Relaxed structures from a DFT study of a Si dangling bond (backed by two Si and one O) near the interface of HfO2 on Si(001)

They can include metastable forms and reference structures, such as a clean host or a free molecule. Learned potentials proposed many of the starting structures, and made any amorphous part.

A reaction's end (FH3Hf39O90Si104), relaxed in r2SCAN:
237
Lattice="10.8885 0 0 0 10.8885 0 -0.3885 -0.5417 31.6355" pbc="T T T"
O 1.343 9.322 0.179
O 1.195 4.134 0.273
Si 7.643 8.374 0.374
Si 0.17 10.463 0.399
Si 5.375 10.712 0.42
Si 2.412 3.061 0.535
Si 10.868 5.169 0.644
Si 7.452 3.168 0.732
Si 5.835 4.963 0.716
Si 2.388 8.212 0.739
Si 1.244 1.3 1.672
Si 9.332 9.464 1.689
Si 6.546 1.328 1.844
Si 9.308 4.011 1.925
Si 3.981 4.095 1.921
Si 6.702 6.786 1.888
Si 3.95 9.502 1.878
Si 1.132 6.719 1.978
Si 8.023 -0.031 3.108
Si 10.735 2.589 3.142
Si 2.558 0.006 3.174
Si 5.293 8.114 3.227
Si 10.63 8.142 3.203
Si 5.223 2.649 3.279
Si 2.594 5.426 3.273
Si 8.057 5.463 3.29
Si 9.363 1.292 4.54
Si 1.198 4.001 4.531
Si 1.163 9.512 4.518
Si 6.675 9.505 4.527
Si 3.882 1.307 4.626
Si 6.634 4.055 4.57
Si 3.919 6.795 4.62
Si 9.386 6.793 4.655
Si 5.299 -0.052 5.917
Si 10.706 -0.047 5.923
Si 8.011 2.679 5.903
Si 10.765 5.388 5.927
Si 2.526 8.159 5.918
Si 7.994 8.159 5.947
Si 2.532 2.683 5.954
Si 5.276 5.407 5.95
Si 1.169 1.321 7.29
Si 6.647 1.322 7.287
Si 3.908 4.046 7.312
Si 9.374 4.042 7.266
Si 1.209 6.764 7.305
Si 6.638 6.787 7.29
Si 3.916 9.493 7.272
Si 9.358 9.495 7.316
Si 2.557 -0.032 8.619
Si 10.717 2.694 8.647
Si 8.019 5.42 8.612
Si 5.26 8.128 8.643
Si 7.995 -0.033 8.675
Si 5.282 2.679 8.657
Si 2.563 5.412 8.686
Si 10.717 8.12 8.662
Si 3.891 1.315 10.007
Si 9.367 1.345 10.014
Si 1.184 4.038 10.034
Si 6.664 4.076 9.975
Si 9.358 6.748 10.022
Si 3.939 6.771 10.039
Si 1.218 9.494 9.988
Si 6.605 9.484 10.02
Si -0.126 -0.014 11.338
Si 8.022 2.745 11.346
Si 5.23 -0.041 11.38
Si 2.547 2.671 11.394
Si 5.31 5.392 11.378
Si 10.725 5.404 11.405
Si 2.567 8.146 11.367
Si 7.949 8.082 11.36
Si 6.584 1.423 12.626
Si 9.357 9.49 12.586
Si 3.94 4.028 12.726
Si 1.244 6.766 12.726
Si 1.198 1.319 12.794
Si 9.368 4.055 12.795
Si 6.627 6.724 12.808
Si 3.886 9.481 12.79
Si 7.991 0.041 13.808
Si 10.691 8.145 13.959
Si 5.275 2.692 14.134
Si 2.649 5.41 14.096
Si 5.223 8.08 14.143
Si 2.546 -0.034 14.194
Si -0.123 2.722 14.17
Si 7.999 5.366 14.207
Si 6.686 9.591 15.153
Si 9.242 1.317 15.302
Si 9.471 6.763 15.413
Si 1.122 9.416 15.432
Si 1.314 4.089 15.517
Si 3.965 1.301 15.566
Si 6.598 4.019 15.61
Si 3.925 6.721 15.641
Si 8.116 8.34 16.435
Si 10.329 10.599 16.559
Si 5.556 -0.017 16.75
Si 0.34 5.863 16.72
Si 1.985 7.616 16.662
Si 7.686 2.29 16.79
Si 2.913 2.961 16.892
Si 5.145 5.202 17.107
O 9.182 9.483 17.2
O 6.64 1.104 17.33
O 6.979 7.648 17.328
O 4.032 4.017 17.572
O 10.586 0.429 18.02
H 8.386 2.836 17.979
O 5.003 9.889 17.96
H 2.165 8.047 18.066
O -0.015 5.417 18.231
O 2.348 2.323 18.287
O 5.733 5.758 18.533
Hf 5.971 8.004 19.032
Hf 9.224 10.236 19.307
O 7.712 8.988 19.401
Hf 0.99 1.403 19.462
O 1.668 10.298 19.538
O 3.905 7.893 19.575
Hf 3.672 10.004 19.702
O 10.569 2.844 19.781
O 8.575 6.156 19.843
O 8.082 0.906 19.877
O 4.326 1.067 19.925
O 5.97 3.019 20.025
Hf 10.111 4.865 19.973
Hf 3.937 3.175 20.202
O 10.11 8.749 20.303
Hf 6.826 4.962 20.441
O 2.477 4.564 20.482
O 5.486 9.732 20.617
O 8.5 3.783 20.657
O 6.514 7.134 20.743
O 10.482 0.383 20.782
Hf 6.243 0.903 20.766
O 4.811 5.066 21.049
O 2.083 1.976 21.067
Hf 3.334 6.623 21.136
Hf 8.379 7.856 21.169
Hf 9.206 2.016 21.38
O 0.347 5.288 21.545
Hf 0.856 9.588 21.475
O 1.519 7.655 21.575
O 2.949 10.077 21.631
O 7.624 9.908 21.88
O 7.305 1.949 22.176
O 4.044 2.89 22.237
Hf 1.664 3.821 22.286
O 4.419 7.677 22.325
O 9.14 6.361 22.413
O 6.899 4.957 22.49
O 5.242 0.48 22.637
O -0.225 2.837 22.555
Hf 3.197 0.878 22.74
Hf 5.697 9.123 22.748
O 3.035 5.446 22.934
O 10.187 8.75 22.852
Hf 0.163 6.777 23
Hf 5.016 4.541 23.22
O 7.415 7.975 23.241
O 1.074 -0.232 23.258
O 9.221 0.783 23.393
O 2.04 2.27 23.681
Hf 8.621 9.769 23.712
Hf 7.838 6.02 24.014
Hf 0.208 1.494 24.087
Hf 6.784 1.501 24.088
O 0.867 5.055 24.062
O 1.642 7.743 24.342
O 5.996 3.263 24.395
O 6.671 10.367 24.427
O 3.305 -0.24 24.486
O 5.727 6.006 24.512
O 4.966 8.6 24.749
O 9.937 6.669 24.837
Hf 2.622 6.009 24.958
O 3.668 4.253 25.094
O 8.552 4.433 25.209
Hf 1.66 9.592 25.258
O 0.254 2.875 25.538
O 5.127 1.352 25.584
O 8.862 9.628 25.701
O 0.726 0.414 25.791
O 7.997 1.525 25.758
Hf 10.523 4.819 25.769
O 7.653 7.055 25.837
Hf 4.79 10.288 25.887
Hf 5.676 7.268 26.095
Hf 4.381 3.004 26.411
O 3.665 6.846 26.5
O 1.415 5.682 26.552
Hf 9.41 7.781 26.568
O 0.345 8.728 26.721
Hf 7.802 3.298 26.839
O 3.058 9.505 26.776
O 5.943 4.194 26.892
O 6.237 9.21 27.043
Hf 8.013 -0.124 27.305
O 2.508 2.704 27.344
Hf 0.481 1.837 27.358
O 9.779 3.392 27.353
O 9.891 6.002 27.509
O 4.503 0.337 27.932
O 9.822 0.508 27.862
O 7.102 1.71 28.013
Hf 2.349 6.672 28.144
O 6.125 6.739 28.108
O 8.898 8.907 28.212
O 1.439 0.235 28.543
O 7.832 4.33 28.738
O 3.685 5.281 28.675
Hf -0.062 9.731 28.672
O 4.738 2.955 28.762
Hf 3.128 9.941 28.793
Hf 5.862 4.895 28.877
Hf 10.088 4.629 29.016
O 1.646 8.482 28.986
O 0.528 2.974 29.097
O 6.945 -0.435 29.188
Hf 2.505 3.623 29.158
O 1.196 5.361 29.167
O 4.397 8.465 29.226
Hf 6.377 8.487 29.169
Hf 5.643 1.174 29.273
O 7.495 7.354 30.484
O 10.234 10.219 30.515
O 4.442 -0.022 30.651
O 2.783 2.421 30.737
O 5.382 4.85 30.796
H 7.277 2.286 30.89
O 9.773 5.112 30.917
F 2.698 6.914 31.134
O 6.099 9.018 31.578

A reaction's end (FH5Hf39O91Si104), relaxed in HSE06:
240
Lattice="10.8885 0 0 0 10.8885 0 -0.3885 -0.5417 31.6355" pbc="T T T"
O 6.59 9.653 0.072
O 1.4 9.418 0.202
O 1.246 4.182 0.334
Si 0.226 10.569 0.442
Si 7.728 8.485 0.456
Si 2.448 3.095 0.591
Si 5.529 10.84 0.551
Si 5.911 5 0.741
Si 0.009 5.195 0.67
Si 7.533 3.219 0.814
Si 2.45 8.323 0.802
Si 1.292 1.364 1.754
Si 9.418 9.546 1.766
Si 4.046 4.138 1.94
Si 6.759 6.845 1.902
Si 4.026 9.604 1.923
Si 6.66 1.41 1.992
Si 9.364 4.071 2.003
Si 1.172 6.787 1.985
Si 8.112 0.025 3.207
Si 2.613 0.064 3.234
Si 10.783 2.646 3.211
Si 5.345 8.172 3.249
Si 5.272 2.719 3.345
Si 2.642 5.48 3.276
Si 8.098 5.531 3.332
Si 10.69 8.191 3.251
Si 9.431 1.349 4.62
Si 1.255 4.064 4.563
Si 6.68 4.122 4.617
Si 3.964 6.846 4.634
Si 6.725 9.549 4.568
Si 1.219 9.561 4.563
Si 3.929 1.367 4.678
Si 9.429 6.851 4.696
Si 5.342 -0.008 5.949
Si 8.049 2.732 5.944
Si 2.573 8.198 5.946
Si 10.764 -0.007 5.977
Si 2.572 2.739 5.992
Si 10.806 5.436 5.953
Si 5.31 5.463 5.981
Si 8.033 8.205 5.988
Si 1.215 1.368 7.326
Si 6.684 1.365 7.315
Si 3.947 4.096 7.341
Si 9.414 4.089 7.293
Si 1.248 6.808 7.329
Si 6.673 6.832 7.32
Si 3.957 9.533 7.296
Si 9.397 9.539 7.35
Si 2.594 0.003 8.641
Si 8.049 5.456 8.632
Si 8.025 0.005 8.698
Si 5.311 2.715 8.677
Si 10.746 2.73 8.669
Si 2.592 5.449 8.708
Si 5.29 8.166 8.666
Si 10.748 8.154 8.683
Si 3.921 1.348 10.023
Si 9.394 1.38 10.03
Si 1.21 4.072 10.049
Si 6.692 4.109 9.987
Si 9.385 6.781 10.037
Si 1.246 9.528 10
Si 6.631 9.52 10.036
Si 3.965 6.806 10.054
Si -0.107 0.012 11.343
Si 5.25 -0.016 11.39
Si 2.565 2.694 11.4
Si 8.041 2.771 11.354
Si 5.33 5.416 11.382
Si 10.743 5.428 11.414
Si 7.967 8.107 11.366
Si 2.584 8.172 11.374
Si 6.6 1.448 12.626
Si 9.373 9.513 12.583
Si 3.956 4.05 12.722
Si 1.26 6.788 12.726
Si 1.212 1.341 12.794
Si 9.383 4.077 12.797
Si 6.643 6.746 12.807
Si 3.899 9.504 12.792
Si 7.997 0.056 13.8
Si 10.698 8.159 13.949
Si 5.281 2.707 14.125
Si 2.657 5.422 14.086
Si 5.228 8.092 14.134
Si 2.552 -0.019 14.187
Si -0.116 2.736 14.164
Si 8.007 5.38 14.201
Si 6.685 9.605 15.138
Si 9.246 1.328 15.289
Si 9.475 6.778 15.398
Si 1.126 9.425 15.416
Si 3.969 1.315 15.549
Si 1.319 4.102 15.502
Si 6.601 4.031 15.594
Si 3.929 6.728 15.622
Si 8.107 8.346 16.415
Si 10.324 10.599 16.537
Si 1.986 7.619 16.634
Si 5.547 -0.011 16.733
Si 0.339 5.87 16.699
Si 7.679 2.293 16.766
Si 2.909 2.965 16.876
Si 5.139 5.203 17.084
O 9.176 9.486 17.177
O 6.633 1.111 17.298
O 6.97 7.663 17.308
O 4.024 4.024 17.539
O 4.985 9.901 17.943
O 10.58 0.42 17.999
H 8.375 2.829 17.959
H 2.174 8.051 18.035
O -0.031 5.413 18.201
O 2.345 2.315 18.264
O 5.726 5.756 18.508
Hf 5.96 7.991 19.018
Hf 9.218 10.216 19.278
Hf 0.984 1.385 19.436
O 7.706 8.968 19.394
O 1.653 10.282 19.514
O 3.887 7.872 19.556
Hf 3.654 9.98 19.686
O 10.562 2.824 19.766
O 8.562 6.135 19.831
O 8.07 0.872 19.86
O 4.311 1.04 19.935
Hf 10.094 4.842 19.938
O 5.949 2.998 20.017
Hf 3.926 3.149 20.207
O 10.096 8.731 20.275
Hf 6.807 4.94 20.427
O 2.461 4.538 20.478
O 8.485 3.76 20.622
O 5.464 9.698 20.594
O 6.502 7.113 20.721
O 10.472 0.363 20.751
Hf 6.232 0.856 20.755
O 2.071 1.955 21.048
O 4.791 5.038 21.035
Hf 3.31 6.59 21.117
Hf 8.369 7.828 21.147
Hf 9.19 1.994 21.349
O 0.317 5.256 21.52
Hf 0.829 9.555 21.451
O 1.491 7.623 21.565
O 2.915 10.058 21.609
O 7.573 9.889 21.874
O 7.293 1.913 22.146
O 4.027 2.857 22.235
Hf 1.628 3.786 22.267
O 4.391 7.647 22.298
O 9.106 6.332 22.398
O -0.251 2.798 22.542
O 6.872 4.948 22.467
O 5.222 0.443 22.623
Hf 3.178 0.852 22.717
Hf 5.671 9.081 22.73
O 10.141 8.71 22.809
O 3.015 5.406 22.921
Hf 0.124 6.739 22.982
Hf 5.005 4.506 23.213
O 7.392 7.952 23.226
O 1.029 -0.294 23.254
O 9.199 0.748 23.368
O 2.002 2.226 23.653
Hf 8.59 9.738 23.686
O 0.831 5.01 24.031
Hf 7.799 5.997 24.002
Hf 0.18 1.449 24.073
Hf 6.758 1.482 24.055
O 1.592 7.683 24.338
O 6.041 3.258 24.354
O 6.633 10.345 24.434
O 3.263 -0.28 24.458
O 5.685 5.981 24.498
O 4.946 8.562 24.726
O 9.887 6.625 24.811
Hf 2.587 5.938 24.927
O 3.644 4.188 25.091
O 8.514 4.394 25.174
Hf 1.61 9.545 25.224
O 5.077 1.357 25.533
O 0.21 2.804 25.545
O 7.969 1.499 25.724
Hf 10.468 4.745 25.737
O 8.85 9.577 25.658
O 0.688 0.358 25.776
O 7.598 7.008 25.841
Hf 4.787 10.274 25.821
Hf 5.626 7.238 26.096
Hf 4.3 2.945 26.449
O 1.37 5.581 26.506
O 3.613 6.777 26.486
Hf 9.377 7.734 26.54
O 0.302 8.669 26.74
O 3.054 9.429 26.694
Hf 7.732 3.28 26.805
O 5.865 4.163 26.884
O 6.164 9.179 27.023
Hf 7.992 -0.133 27.256
O 9.709 3.319 27.342
Hf 0.413 1.744 27.374
O 2.439 2.634 27.371
O 9.847 5.912 27.438
O 4.443 0.34 27.889
O 9.789 0.402 27.883
O 7.074 1.709 27.973
Hf 2.242 6.561 28.081
O 8.755 8.885 28.141
O 6.032 6.744 28.155
O 1.369 0.121 28.548
Hf 3.059 9.872 28.637
O 7.775 4.34 28.704
O 3.604 5.234 28.698
O 4.679 2.936 28.759
Hf -0.151 9.585 28.775
Hf 5.782 4.865 28.864
O 1.701 8.374 28.925
Hf 10.003 4.571 28.989
O 6.945 -0.414 29.128
O 0.451 2.913 29.095
Hf 6.416 8.526 29.14
Hf 5.604 1.147 29.241
Hf 2.42 3.564 29.179
O 1.119 5.288 29.157
O 4.492 8.709 29.387
O 10.174 7.639 29.798
H 9.229 7.558 30.113
H -0.136 7.253 30.46
O 7.651 7.527 30.544
O 10.267 10.361 30.577
O 2.738 2.405 30.765
O 5.445 4.842 30.808
O 4.706 0.245 30.857
O 9.777 5.05 30.927
H 7.392 2.304 30.997
F 2.73 6.992 31.205

A reaction's end (FH5Hf39O91Si104), relaxed in HSE06:
240
Lattice="10.8885 0 0 0 10.8885 0 -0.3885 -0.5417 31.6355" pbc="T T T"
O 1.339 9.374 0.23
O 1.174 4.15 0.341
O 6.714 9.79 0.26
Si 7.737 8.484 0.447
Si 0.179 10.516 0.427
Si 5.365 10.688 0.498
Si 2.39 3.077 0.581
Si 10.847 5.191 0.686
Si 2.329 8.18 0.73
Si 7.444 3.206 0.774
Si 5.845 4.996 0.863
Si 1.239 1.33 1.727
Si 9.384 9.529 1.778
Si 6.471 1.399 1.882
Si 6.762 6.85 1.941
Si 3.92 9.443 1.884
Si 9.288 4.045 1.975
Si 3.949 4.131 1.973
Si 1.076 6.756 2.043
Si 7.992 0.029 3.123
Si 2.563 -0.001 3.186
Si 10.72 2.617 3.181
Si 5.198 2.708 3.341
Si 2.564 5.47 3.313
Si 5.29 8.126 3.261
Si 10.623 8.184 3.286
Si 8.061 5.498 3.35
Si 6.661 9.544 4.543
Si 3.863 1.32 4.648
Si 9.335 1.326 4.569
Si 1.183 4.03 4.563
Si 6.625 4.096 4.618
Si 1.172 9.543 4.567
Si 3.911 6.82 4.655
Si 9.375 6.83 4.717
Si 5.288 -0.023 5.939
Si 10.688 -0.017 5.943
Si 7.998 2.711 5.937
Si 2.513 2.7 5.973
Si 5.259 5.435 5.989
Si 10.758 5.416 5.963
Si 2.525 8.185 5.955
Si 7.966 8.196 5.976
Si 1.147 1.347 7.31
Si 6.633 1.348 7.308
Si 3.891 4.062 7.331
Si 9.36 4.071 7.292
Si 1.203 6.79 7.332
Si 6.617 6.821 7.317
Si 3.91 9.522 7.297
Si 9.343 9.523 7.335
Si 2.539 -0.007 8.63
Si 8.002 5.449 8.626
Si 7.98 -0.009 8.69
Si 5.266 2.699 8.673
Si 10.699 2.718 8.665
Si 2.55 5.43 8.703
Si 10.701 8.144 8.674
Si 5.243 8.156 8.667
Si 3.873 1.335 10.016
Si 9.351 1.367 10.025
Si 1.168 4.059 10.045
Si 6.648 4.1 9.98
Si 9.343 6.771 10.032
Si 1.202 9.517 9.994
Si 6.591 9.509 10.033
Si 3.923 6.792 10.05
Si 10.746 0.005 11.339
Si 8.004 2.767 11.347
Si 5.21 -0.023 11.384
Si 2.529 2.688 11.397
Si 5.294 5.411 11.38
Si 10.707 5.423 11.409
Si 7.932 8.102 11.363
Si 2.546 8.165 11.369
Si 6.565 1.445 12.619
Si 9.341 9.507 12.581
Si 3.922 4.046 12.717
Si 1.226 6.784 12.723
Si 1.18 1.335 12.791
Si 9.351 4.072 12.793
Si 6.611 6.742 12.805
Si 3.865 9.497 12.788
Si 7.971 0.059 13.792
Si 10.671 8.159 13.95
Si 5.254 2.709 14.12
Si 2.631 5.425 14.082
Si 5.201 8.094 14.134
Si 2.524 -0.021 14.187
Si -0.141 2.736 14.16
Si 7.981 5.382 14.196
Si 6.665 9.608 15.132
Si 9.225 1.327 15.284
Si 9.451 6.778 15.4
Si 1.1 9.425 15.418
Si 3.947 1.318 15.545
Si 1.297 4.105 15.498
Si 6.578 4.035 15.588
Si 3.906 6.728 15.623
Si 8.089 8.353 16.413
Si 10.301 10.601 16.542
Si 1.964 7.618 16.636
Si 5.536 0.001 16.725
Si 0.317 5.87 16.699
Si 7.665 2.302 16.758
Si 2.896 2.977 16.869
Si 5.13 5.212 17.086
O 9.153 9.492 17.179
O 6.617 1.124 17.296
O 6.944 7.668 17.294
O 4.018 4.026 17.549
H 8.361 2.842 17.95
O 4.984 9.917 17.937
O 10.559 0.422 18.003
H 2.155 8.043 18.039
O -0.042 5.412 18.203
O 2.329 2.339 18.26
O 5.723 5.762 18.509
Hf 5.97 8.002 19.02
Hf 9.201 10.227 19.295
Hf 0.976 1.396 19.429
O 7.717 8.954 19.38
O 3.902 7.912 19.544
O 1.664 10.306 19.501
Hf 3.668 10.01 19.679
O 10.544 2.828 19.756
O 8.563 6.13 19.834
O 8.058 0.891 19.879
O 4.292 1.082 19.921
Hf 10.1 4.844 19.948
O 5.946 3.017 20.032
Hf 3.905 3.193 20.164
O 10.104 8.745 20.28
O 2.466 4.586 20.448
Hf 6.824 4.96 20.443
O 8.489 3.766 20.64
O 5.492 9.752 20.59
Hf 6.211 0.947 20.747
O 6.516 7.127 20.732
O 10.472 0.376 20.752
O 2.057 1.989 21.034
O 4.8 5.079 21.021
Hf 3.307 6.635 21.099
Hf 8.386 7.837 21.164
Hf 9.199 2.003 21.363
Hf 0.835 9.577 21.442
O 0.338 5.263 21.521
O 1.496 7.646 21.532
O 2.921 10.07 21.595
O 7.665 9.823 21.852
O 7.306 1.931 22.181
O 3.98 2.934 22.197
Hf 1.671 3.817 22.268
O 4.418 7.665 22.293
O 9.135 6.331 22.409
O -0.228 2.827 22.533
O 6.886 4.924 22.492
O 5.225 0.493 22.597
Hf 3.183 0.867 22.693
Hf 5.719 9.093 22.709
O 10.189 8.718 22.83
O 2.993 5.494 22.882
Hf 0.154 6.751 22.972
O 1.05 -0.228 23.224
Hf 4.97 4.591 23.164
O 7.418 7.929 23.245
O 9.224 0.761 23.391
O 2.043 2.254 23.665
Hf 8.622 9.741 23.7
Hf 7.848 5.981 24.031
Hf 0.2 1.502 24.064
Hf 6.761 1.458 24.083
O 0.858 5.041 24.056
O 1.613 7.74 24.297
O 6.686 10.334 24.32
O 3.304 -0.272 24.419
O 5.791 3.178 24.352
O 5.774 5.949 24.536
O 4.99 8.558 24.726
O 9.934 6.62 24.831
O 3.624 4.306 24.948
Hf 2.574 6.043 24.947
Hf 1.615 9.604 25.194
O 8.539 4.377 25.276
O 0.266 2.868 25.544
O 5.163 1.233 25.571
O 8.801 9.565 25.696
O 0.721 0.429 25.754
O 7.95 1.488 25.759
Hf 10.544 4.806 25.787
O 7.681 7.008 25.856
Hf 4.735 10.211 25.874
Hf 4.397 2.984 26.115
Hf 5.719 7.255 26.102
O 3.707 6.807 26.451
O 1.445 5.691 26.573
Hf 9.454 7.754 26.561
O 0.324 8.763 26.641
O 2.976 9.556 26.712
Hf 7.873 3.181 26.91
O 5.919 3.962 26.956
O 6.2 9.148 27.016
Hf 0.489 1.794 27.345
O 2.698 2.668 27.31
Hf 7.99 -0.266 27.353
O 9.832 3.376 27.404
O 9.937 5.978 27.535
O 9.816 0.501 27.828
O 4.499 0.283 27.961
O 7.153 1.564 28.09
O 6.175 6.617 28.148
Hf 2.565 6.735 28.182
O 8.969 8.895 28.195
O 1.43 0.237 28.506
O 3.796 5.192 28.645
Hf -0.085 9.734 28.695
O 7.834 4.225 28.775
O 4.114 8.231 28.752
Hf 3.069 9.925 28.758
Hf 5.904 4.712 28.878
O 0.664 2.981 29.037
Hf 10.268 4.639 29.034
O 1.553 8.485 28.95
Hf 2.65 3.542 29.14
O 4.878 2.886 29.215
O 1.345 5.36 29.236
O 6.884 10.231 29.195
Hf 5.68 1.02 29.315
Hf 6.169 8.294 29.275
O 7.601 7.535 30.543
O 10.255 10.277 30.541
O 4.44 -0.297 30.609
H 1.846 6.159 30.683
O 2.731 2.38 30.787
F 5.073 7.397 30.817
O 5.306 5.034 30.916
O 9.834 5.112 30.908
H 5.089 6.041 30.935
H 7.331 2.339 30.952
O 2.504 6.754 31.102

A reaction's end (FH3Hf39O90Si104), relaxed in HSE06:
237
Lattice="10.8885 0 0 0 10.8885 0 -0.3885 -0.5417 31.6355" pbc="T T T"
O 1.351 9.333 0.21
O 1.189 4.132 0.312
Si 7.644 8.392 0.399
Si 0.176 10.47 0.411
Si 5.391 10.732 0.449
Si 2.409 3.068 0.56
Si 5.841 4.967 0.738
Si 10.867 5.176 0.66
Si 7.454 3.179 0.778
Si 2.39 8.227 0.778
Si 1.242 1.308 1.693
Si 9.337 9.476 1.707
Si 6.55 1.339 1.883
Si 3.983 4.102 1.938
Si 6.7 6.797 1.903
Si 3.955 9.521 1.902
Si 9.31 4.027 1.951
Si 1.127 6.726 1.999
Si 8.029 -0.023 3.131
Si 2.557 0.018 3.193
Si 10.735 2.598 3.159
Si 5.293 8.124 3.243
Si 10.627 8.15 3.22
Si 5.22 2.66 3.301
Si 2.594 5.433 3.288
Si 8.053 5.476 3.306
Si 1.199 4.008 4.543
Si 1.162 9.519 4.53
Si 6.677 9.512 4.541
Si 3.879 1.316 4.644
Si 9.364 1.302 4.556
Si 6.632 4.065 4.582
Si 3.917 6.804 4.631
Si 9.383 6.803 4.671
Si 5.297 -0.046 5.925
Si 10.706 -0.041 5.934
Si 8.008 2.687 5.911
Si 10.763 5.394 5.933
Si 2.522 8.165 5.926
Si 2.529 2.692 5.967
Si 5.273 5.415 5.959
Si 7.991 8.167 5.959
Si 1.166 1.327 7.297
Si 6.644 1.329 7.291
Si 9.371 4.048 7.269
Si 3.905 4.054 7.319
Si 1.206 6.77 7.309
Si 6.635 6.793 7.296
Si 3.914 9.498 7.276
Si 9.356 9.502 7.323
Si 2.554 -0.028 8.619
Si 10.712 2.698 8.647
Si 8.016 5.424 8.612
Si 5.255 8.132 8.644
Si 7.991 -0.027 8.676
Si 5.279 2.683 8.658
Si 2.559 5.417 8.687
Si 10.714 8.124 8.663
Si 3.888 1.318 10.003
Si 9.362 1.35 10.012
Si 1.179 4.042 10.03
Si 6.66 4.08 9.971
Si 3.935 6.775 10.037
Si 9.354 6.751 10.019
Si 1.214 9.498 9.985
Si 6.6 9.489 10.016
Si -0.132 -0.011 11.33
Si 8.017 2.748 11.339
Si 7.942 8.084 11.35
Si 5.225 -0.04 11.374
Si 2.541 2.671 11.384
Si 5.305 5.394 11.369
Si 10.72 5.406 11.398
Si 2.561 8.149 11.36
Si 6.58 1.425 12.614
Si 9.35 9.49 12.572
Si 3.934 4.028 12.71
Si 1.238 6.767 12.714
Si 1.192 1.32 12.782
Si 9.363 4.056 12.785
Si 6.623 6.726 12.795
Si 3.88 9.482 12.781
Si 7.983 0.039 13.793
Si 10.684 8.144 13.942
Si 5.268 2.693 14.115
Si 2.642 5.408 14.076
Si 5.216 8.079 14.127
Si 2.538 -0.034 14.179
Si -0.129 2.721 14.154
Si 7.993 5.368 14.191
Si 6.677 9.591 15.137
Si 9.238 1.313 15.283
Si 9.464 6.766 15.395
Si 1.112 9.413 15.41
Si 3.96 1.302 15.543
Si 1.308 4.09 15.496
Si 6.587 4.023 15.585
Si 3.918 6.714 15.614
Si 8.109 8.344 16.419
Si 10.321 10.594 16.545
Si 1.979 7.608 16.63
Si 5.546 -0.014 16.731
Si 0.33 5.86 16.697
Si 7.676 2.29 16.755
Si 2.907 2.96 16.867
Si 5.135 5.2 17.086
O 9.175 9.483 17.186
O 6.631 1.109 17.293
O 6.977 7.662 17.319
O 4.023 4.015 17.539
H 8.372 2.833 17.946
O 10.585 0.416 18.006
H 2.176 8.039 18.031
O 4.995 9.905 17.95
O -0.032 5.414 18.204
O 2.334 2.312 18.25
O 5.722 5.757 18.509
Hf 5.972 8.003 19.024
Hf 9.224 10.231 19.297
Hf 0.994 1.399 19.446
O 7.718 8.977 19.403
O 1.673 10.302 19.531
O 3.906 7.901 19.569
Hf 3.678 10.008 19.701
O 10.571 2.839 19.774
O 8.081 0.893 19.88
O 4.328 1.071 19.938
O 8.58 6.147 19.852
O 5.969 3.016 20.044
Hf 10.114 4.857 19.956
Hf 3.94 3.178 20.219
O 10.106 8.752 20.303
Hf 6.829 4.957 20.448
O 2.484 4.572 20.486
O 8.506 3.777 20.644
O 5.489 9.735 20.612
O 6.517 7.122 20.726
O 10.486 0.382 20.764
Hf 6.244 0.9 20.773
O 2.088 1.987 21.05
O 4.814 5.065 21.053
Hf 3.337 6.625 21.134
Hf 8.377 7.849 21.164
Hf 9.211 2.011 21.369
O 0.341 5.283 21.536
Hf 0.853 9.585 21.467
O 1.517 7.653 21.573
O 2.942 10.081 21.623
O 7.617 9.896 21.886
O 7.317 1.935 22.183
O 4.036 2.894 22.243
Hf 1.659 3.822 22.282
O 4.422 7.679 22.318
O 9.139 6.365 22.42
O -0.223 2.828 22.548
O 6.899 4.952 22.494
O 5.239 0.479 22.637
Hf 3.192 0.875 22.734
O 10.189 8.748 22.849
Hf 5.699 9.121 22.751
O 3.037 5.452 22.932
Hf 0.16 6.775 22.996
Hf 5.015 4.545 23.223
O 7.415 7.969 23.237
O 1.081 -0.234 23.253
O 9.236 0.768 23.39
O 2.035 2.266 23.667
Hf 8.618 9.762 23.709
Hf 7.84 6.017 24.019
Hf 0.209 1.489 24.08
Hf 6.772 1.498 24.092
O 0.869 5.056 24.058
O 1.636 7.74 24.342
O 5.974 3.254 24.397
O 6.671 10.365 24.42
O 3.311 -0.248 24.48
O 5.738 6 24.517
O 9.936 6.658 24.837
O 4.977 8.592 24.753
Hf 2.617 6.008 24.952
O 3.669 4.26 25.089
O 8.553 4.427 25.218
Hf 1.663 9.592 25.25
O 0.253 2.867 25.536
O 5.126 1.344 25.593
O 8.858 9.616 25.698
O 0.736 0.414 25.782
O 7.986 1.519 25.759
Hf 10.523 4.811 25.768
O 7.657 7.05 25.84
Hf 4.795 10.279 25.884
Hf 5.682 7.261 26.103
Hf 4.385 3.007 26.401
O 1.417 5.675 26.546
O 3.664 6.839 26.497
Hf 9.419 7.776 26.564
O 0.344 8.734 26.715
O 3.063 9.503 26.766
Hf 7.811 3.29 26.853
O 5.949 4.175 26.905
O 6.236 9.196 27.044
Hf 8.026 -0.132 27.307
O 2.519 2.697 27.345
Hf 0.493 1.831 27.354
O 9.791 3.391 27.354
O 9.902 5.995 27.509
O 4.517 0.317 27.938
O 9.836 0.498 27.858
O 7.126 1.699 28.026
Hf 2.349 6.649 28.136
O 6.121 6.728 28.121
O 8.913 8.904 28.208
O 1.447 0.223 28.54
O 7.837 4.323 28.738
O 3.69 5.263 28.675
Hf -0.054 9.725 28.674
O 4.745 2.938 28.772
Hf 3.132 9.928 28.774
Hf 5.861 4.877 28.888
Hf 10.098 4.622 29.019
O 1.656 8.465 28.967
O 0.537 2.967 29.09
O 6.957 -0.448 29.179
Hf 2.511 3.608 29.165
O 1.207 5.343 29.166
O 4.411 8.482 29.248
Hf 6.383 8.481 29.172
Hf 5.656 1.157 29.273
O 7.49 7.375 30.511
O 10.256 10.212 30.523
O 4.482 0.005 30.68
O 2.769 2.432 30.761
O 5.398 4.826 30.811
H 7.285 2.291 30.939
O 9.79 5.101 30.921
F 2.7 6.923 31.181
O 6.11 9.038 31.62
